At the MACE-MPA-0 (machine-learned potential) level, AgAu5In2 (Pmm2, no. 25) shows a Voigt–Reuss–Hill shear modulus of 15.02 GPa, an E_Hill of 42.88 GPa, a Poisson's ratio νH in the Hill approximation of 0.427, a longitudinal sound velocity vl (polycrystalline) of 2.852 km/s, a transverse sound velocity vt of the polycrystalline aggregate of 1.019 km/s and an elastic-constant Debye temperature TD of 129.2 K.

According to PET-OMat-S+D3(BJ) (machine-learned potential), ordered Cd0.25Hg0.75S0.625Se0.375 (P3m1, no. 156) has a Voigt–Reuss–Hill shear modulus of 14.98 GPa, an E_Hill of 41.05 GPa, an elastic modulus C11 of 73.61 GPa, an elastic modulus C12 of 45.68 GPa, an elastic modulus C13 of 37.85 GPa and an elastic modulus C33 of 83.78 GPa.

According to PET-OMAD-S (machine-learned potential), Cu3AgCd2Si2Se8 (C2, no. 5) has a Voigt–Reuss–Hill shear modulus of 21.78 GPa, an E_Hill of 58.63 GPa, a Poisson's ratio νH in the Hill approximation of 0.346, a longitudinal sound velocity vl (polycrystalline) of 4.076 km/s, a transverse sound velocity vt of the polycrystalline aggregate of 1.980 km/s and an elastic-constant Debye temperature TD of 234.2 K.

According to GGA-PBEsol, ordered Cd0.8Hg0.2S0.2Te0.8 (R3m, no. 160) has a Voigt–Reuss–Hill shear modulus of 14.06 GPa, an E_Hill of 38.09 GPa, an elastic modulus C11 of 65.88 GPa, an elastic modulus C12 of 33.89 GPa, an elastic modulus C13 of 30.14 GPa and an elastic modulus C33 of 71.73 GPa.

At the r²SCAN level, Ba2PbS3 (P-3m1, no. 164) shows a Voigt–Reuss–Hill shear modulus of 26.28 GPa, an E_Hill of 66.84 GPa, an elastic modulus C11 of 81.43 GPa, an elastic modulus C12 of 27.46 GPa and an elastic modulus C13 of 37.11 GPa.

At the PET-OMAD-S (machine-learned potential) level, ordered In0.5Ga0.5Sb0.75As0.25 (R3m, no. 160) shows a Voigt–Reuss–Hill shear modulus of 22.35 GPa, an E_Hill of 57.58 GPa, an elastic modulus C11 of 76.27 GPa, an elastic modulus C12 of 28.76 GPa, an elastic modulus C13 of 26.36 GPa and an elastic modulus C33 of 92.91 GPa.

According to MACE-MPA-0 (machine-learned potential), BaAlBr6 (Fm-3m) has a Voigt–Reuss–Hill shear modulus of 4.01 GPa, an E_Hill of 11.16 GPa, an elastic modulus C11 of 29.08 GPa, an elastic modulus C12 of 11.43 GPa, an elastic modulus C44 of 2.21 GPa and a Poisson's ratio νH in the Hill approximation of 0.393.

According to MACE-MPA-0 (machine-learned potential), Pd3Ni4 (Immm) has a Voigt–Reuss–Hill shear modulus of 72.44 GPa, an E_Hill of 191.4 GPa, a Poisson's ratio νH in the Hill approximation of 0.321, a longitudinal sound velocity vl (polycrystalline) of 5.205 km/s, a transverse sound velocity vt of the polycrystalline aggregate of 2.671 km/s and an elastic-constant Debye temperature TD of 379.4 K.

According to PET-OMat-S (machine-learned potential), Cd3BeSeTe3 (P3m1, no. 156) has a Voigt–Reuss–Hill shear modulus of 15.46 GPa, an E_Hill of 41.10 GPa, an elastic modulus C11 of 57.94 GPa, an elastic modulus C12 of 30.09 GPa, an elastic modulus C13 of 26.04 GPa and an elastic modulus C33 of 83.13 GPa.

At the r²SCAN level, Sc2FeSn4Ge2 (I4/mmm, no. 139) shows a Voigt–Reuss–Hill shear modulus of 30.71 GPa, an E_Hill of 81.80 GPa, an elastic modulus C11 of 107.4 GPa, an elastic modulus C12 of 64.53 GPa, an elastic modulus C13 of 57.86 GPa and an elastic modulus C33 of 161.8 GPa.

According to rVV10, TiS2 (P42/nmc, no. 137) has a Voigt–Reuss–Hill shear modulus of 11.83 GPa, an E_Hill of 30.64 GPa, an elastic modulus C11 of 68.03 GPa, an elastic modulus C12 of 10.33 GPa and an elastic modulus C13 of 13.51 GPa.

At the SevenNet-0 (machine-learned potential) level, ScAuGa (P-62m) shows a Voigt–Reuss–Hill shear modulus of 16.18 GPa, an E_Hill of 46.12 GPa, an elastic modulus C11 of 127.1 GPa, an elastic modulus C12 of 93.15 GPa, an elastic modulus C13 of 94.94 GPa and an elastic modulus C33 of 110.7 GPa.